- interstitial C near the interface of nitrided SiO2 on the polar faces of 4H-SiC, 5.6 Å into the amorphous SiO2 from interface 1, the Si face, (0001), of 4H-SiC against nitrided SiO2, bonded to 1 O + 1 Si at charge +2, bonded to 1 O + 2 Si at charge -1: HSE06 (remark: one site in one model; one charge is only metastable; includes a wider rearrangement of the stack; not converged with the cell's size; this method missed its lab check) +2/+1 trap level above the valence band edge of 4H-SiC -0.41 eV, thermodynamic charge-transition level ε(+2/+1) below the conduction-band minimum of 4H-SiC 3.55 eV, Et − Ev (+2/+1), a-SiO2 2.10 eV, Ec − E(+2/+1), amorphous SiO2 5.37 eV